* clean Si(100)-p(2×2) with buckled dimers, etch step SF6(g) → 3 F (each on 1 Si) + SF3 (on 1 Si) (SF6 breaking its S-F bond), A = 1.18 nm² per surface cell: RPBE//r2SCAN+rVV10 (remark: not checked against measurements) adsorption energy E_ads prior to reaction, with negative values for exothermic adsorption 0.15 eV, reaction energy referenced to the separated reactants -7.85 eV